amorphous In-Ga-Zn-O (In:Ga:Zn = 1:1:4), In atom (neighbours O at 2.04, 2.08, 2.09, 2.21 and 2.35 Å; nearest metal In at 3.12 Å; 2.43 Å from the defect) at an O vacancy (charge +2; the missing O was bonded to 2 In and 2 Zn; nearest metals Zn at 2.4 Å, In at 2.4 Å, In at 2.4 Å, Zn at 2.9 Å and Zn at 3.4 Å) by HSE06 ΔSCF on r²SCAN geometries (remark: not checked against measurements; a learned potential made the glass; without the cell's charged background, about 0.2 eV higher per unit of positive charge) -> core-electron binding energy shift ΔCEBE of In 3d from the In mean in the defect-free film 0.27 eV
β-Si3N4(0001) with 6.0 NH2/nm² and 6.0 NH/nm², band of the antisymmetric deformation of SiH3 bonded to N (2 modes per cell) at the reacting site after the step N-H* + SiH3(NiPr2) → N-SiH3* + HNiPr2, A_cell = 1.5 nm² by rev-vdW-DF2 (remark: such values missed their lab check in r2SCAN+rVV10; the product may have lower forms) -> intensity-weighted band centre (harmonic) 922 cm⁻¹
bare TiN(100), WCl5 adsorbed on a full inhibitor layer of acetic acid (bound by AcOH → C2H3O2* + ½ H2; 5.6 per nm²), 1.78 nm² cell, gas at 10 Pa by transition-state theory on rev-vdW-DF2//r²SCAN+rVV10 (remark: not checked against measurements; each molecule is taken to wait as the bound ion; the adsorbed precursor is ionized, so this holds only at about one per cell; with estimated vibrations) -> common logarithm of the fraction of sites occupied by the intact molecule at equilibrium at 400 °C, disregarding reactions -5.8
NF3 adsorbed on hydroxylated α-quartz SiO2(0001) with 9.7 geminal OH groups per nm², undissociated, 0.70 molecules/nm² by r²SCAN+rVV10 (remark: this method missed its lab check) -> adsorption energy (negative if bound) -0.22 eV